Sr14Al8Ge3 (No. 148), (01-12)-oriented surface, terminated by 2 Sr, with Al beneath, from the bulk band edges by r2SCAN → E_vac − E_CBM 2.6 eV
AgCuAl2Te4 (No. 82), (101)-oriented surface, Ag-terminated, with Te beneath, from the bulk band edges by r2SCAN+rVV10 → E_vac − E_CBM 3.5 eV
Ti3TaO8 (P2), (001) surface, ending in 2 O over Ti and Ta, from the bulk band edges by HSE06 → E_vac − E_CBM 4.3 eV
tetragonal Ba2YCu3O6, (103)-oriented surface, O-terminated, with O and O beneath, from the bulk band edges by HSE06 → E_vac − E_CBM 3.0 eV
CrVO4-type indium phosphate, (111)-oriented surface, terminated by a half layer of In, with O beneath, from the bulk band edges by r2SCAN → E_vac − E_CBM 5.1 eV
sulvanite-type copper vanadium telluride (No. 215), (111)-oriented surface, V-terminated, with 4 Te beneath, from the bulk band edges by r2SCAN+rVV10 → E_vac − E_CBM 3.7 eV
BaLaAlO4 (P212121), (011) surface, ending in half a plane of O over O, from the bulk band edges by HSE06 → E_vac − E_CBM -0.4 eV
Ba3Al2P4 (No. 62), (001)-oriented surface, Ba-terminated, with P beneath, from the bulk band edges by HSE06 → E_vac − E_CBM 1.2 eV
Cu2InAlTe4 (No. 82), (101)-oriented surface, Te-terminated, with Al beneath, from the bulk band edges by r2SCAN+rVV10 → E_vac − E_CBM 4.0 eV
wurtzite-derived Mg2SbN3, (010)-oriented surface, Mg2SbN3-terminated, with Mg2SbN3 beneath, from the bulk band edges by r2SCAN → E_vac − E_CBM 3.5 eV
ZrNb3(PO4)6 (No. 146), (10-14)-oriented surface, terminated by 2 O, with 2 P beneath, from the bulk band edges by r2SCAN → E_vac − E_CBM 5.5 eV
LaInF6 (No. 225), (210)-oriented surface, F-terminated, with F, F, LaInF2 and F beneath, from the bulk band edges by r2SCAN → E_vac − E_CBM 3.9 eV
Sr3ZnO4 (No. 65), (221)-oriented surface, O-terminated, with SrZn beneath, from the bulk band edges by HSE06 → E_vac − E_CBM 1.3 eV
BaAgScTe3 (P21/m), (100) surface, ending in Ag over Te, from the bulk band edges by r2SCAN+rVV10 → E_vac − E_CBM 3.9 eV
fluorite-type mercuric fluoride, (110)-oriented surface, terminated by a half layer of HgF2, with HgF2 beneath, from the bulk band edges by r2SCAN → E_vac − E_CBM 6.3 eV
InAlN2 (No. 26), (110)-oriented surface, InAlN2-terminated, with InAlN2 beneath, from the bulk band edges by r2SCAN → E_vac − E_CBM 3.7 eV